Computed values

CrS in P63/mmc, on the lattice of CrSe
functional: r2SCAN+rVV10
electronic density of states near the Fermi level (within about 0.2 eV): 0.434 states/eV per atom
mean magnitude of the group velocity on the Fermi surface: 2.829 10⁵ m/s
spin polarization near E_F: 100 %
max. atomic spin moment m_s: 3.856 μ_B
expt.: unstrained CrS (C2/c): ordered moment 3.4 μB (for Cr, 77 K)

hafnium niobium carbide Hf2NbC3 in P-3m1, No. 164, +1.6% uniaxial strain along [0001], other dimensions held
functional: r2SCAN+SOC
electronic density of states near the Fermi level (within about 0.2 eV): 0.251 states/eV per atom
energy difference ΔE with respect to the unstrained lattice: 5.086 meV per atom
stress along the uniaxial loading direction (positive for tension): 8.262 GPa

BaAuSn intermetallic in P-6m2, No. 187
functional: WC
electronic density of states near the Fermi level (within about 0.2 eV): 0.426 states/eV per atom
mean magnitude of the group velocity on the Fermi surface: 5.213 10⁵ m/s

NaMgLaAg intermetallic in F-43m, No. 216, on the lattice of CaMgLaAg
functional: HSE06 hybrid DFT
electronic density of states near the Fermi level (within about 0.2 eV): 0.873 states/eV per atom
mean magnitude of the group velocity on the Fermi surface: 4.171 10⁵ m/s